Computed values

rev-vdW-DF2 on r²SCAN+rVV10 geometries run on SiO2 (amorphous), reaction Si-O + NH3 → Si-NH2 + H-O of one molecule with one Si-O bond, single reaction site picked for a low TS: breaking bond 1.63 Å, first shell of attacked Si 4 O, first shell of leaving O 2 Si, angle at leaving atom 143° (remark: barely checked against measurements; a learned potential made the glass; probably about 0.2 eV too low, to judge by coupled cluster on molecules) finished: transition-state energy relative to the gas-phase molecule and pristine glass = 0.39 eV